Q: What does PBE give for Hf2Ti2VN5 in R-3m (-1.5% uniaxial strain along [11-20])?
A: The DOS within ~0.2 eV of E_F is 0.456 states/eV per atom, the elastic strain energy is 2.979 meV/atom and the uniaxial stress (+ tensile, − compressive) is -6.125 GPa.

Task: estimate the PBEsol result for TiCoSi in P-62m (-1.5% uniaxial deformation along [0001]).
Answer: DOS within ~0.2 eV of E_F 0.787 states/eV per atom, elastic strain energy 2.293 meV/atom and uniaxial stress (+ tensile, − compressive) -3.171 GPa

Q: What does PBE give for AuCoAs2 in P-3m1 (+3% biaxial strain in the (10-10) plane, other dimensions held)?
A: The DOS within ~0.2 eV of E_F is 0.787 states/eV per atom, the mean Fermi speed is 3.671 10⁵ m/s, the elastic strain energy is 22.06 meV/atom and the avg. in-plane stress (+ = tension) is 6.396 GPa.

Q: What does revPBE give for LiAs in P4/mmm?
A: The DOS within ~0.2 eV of E_F is 0.273 states/eV per atom, the orientationally averaged unscreened plasma frequency is 8.991 eV, the ω_p (basal plane) is 10.58 eV, the free-carrier plasma energy in the c direction is 4.298 eV, the orientationally averaged ρλ figure of merit is 8.910 10⁻¹⁶ Ω m² and the basal-plane ρλ is 6.800 10⁻¹⁶ Ω m².

Q: What does r2SCAN give for Cr3Ga in Pm-3n?
A: The DOS within ~0.2 eV of E_F is 0.655 states/eV per atom.

Q: What does PBEsol give for Ni2Cu3 in C2/m ((001) plane strained biaxially by -4.5%, remaining dimensions unchanged) (remark: doubtful: the average over energy may be far from the value at the Fermi level itself, and can even change the other way)?
A: The DOS within ~0.2 eV of E_F is 0.685 states/eV per atom.

Task: estimate the PBEsol+SOC result for an isolated sheet of MoReS3Se.
Answer: DOS within ~0.2 eV of E_F 0.542 states/eV per atom

Task: estimate the revPBE result for TaW4CN4 in P-6m2 (+1% biaxial strain in the (0001) plane) (remark: doubtful: the k-mesh, or the interpolation on it, may be too coarse).
Answer: DOS within ~0.2 eV of E_F 0.397 states/eV per atom

Task: estimate the PBEsol result for TaWMoN3 in P3m1 ((0001) plane strained biaxially by +2%, remaining dimensions unchanged).
Answer: DOS within ~0.2 eV of E_F 0.512 states/eV per atom

Q: What does PBE give for CoNiGeSi in P2_1 ((001) plane strained biaxially by +1.6%, remaining dimensions unchanged)?
A: The DOS within ~0.2 eV of E_F is 0.511 states/eV per atom, the elastic strain energy is 6.609 meV/atom and the avg. in-plane stress (+ = tension) is 5.242 GPa.

Q: What does WC give for Sn2FeNbO6 in P4/mmm (at 6 GPa)?
A: The DOS within ~0.2 eV of E_F is 0.330 states/eV per atom, the spin polarization around the Fermi energy is -56.55 % and the largest local spin magnetic moment μ_spin is 2.490 μB.

Task: estimate the PBEsol result for CsNaLi2Cl6 in P4/mmm (at a pressure of 4.5 GPa).
Answer: DOS within ~0.2 eV of E_F 1.250 states/eV per atom